| formula | system | functional | remark | Zr 3d5/2 binding energy (referenced to the vacuum level of the adsorbate-free surface, calibrated to one measured line) [eV] |
|---|---|---|---|---|
| ZrO2(-111) (monoclinic, hydroxylated, bridging OH at 4.5 nm⁻²) | surface Zr atom (bonded to 8 O; 1.9 Å below the adsorbate-free surface's top heavy atom) beside intact adsorbed Si(nPr)(OMe)3, coverage 0.75 per nm² | HSE06 ΔSCF on r2SCAN+rVV10 geometries | its lab check passed, but had no case like this; its calibration, in a metal, may not carry over; a bond of the surface opens; less sure for a transition metal in a compound | 186.33 |
| (101)-oriented α-cristobalite SiO2 with a single-silanol surface concentration of 4.9 × 10¹⁴ cm⁻² | Zr atom (in Cl2Zr; bonded to 2 Cl, and to 2 O of the surface) of the adsorbed product of the step O-H* + O-ZrCl3* → (O)2ZrCl2* + HCl (earlier: ZrCl4 binds at O-H and loses Cl as HCl), coverage 0.61 per nm² | r2SCAN ΔSCF on r2SCAN+rVV10 geometries | its lab check passed, but had no case like this; its calibration, in a metal, may not carry over; the product may have lower forms; less sure for a transition metal in a compound | 188.51 |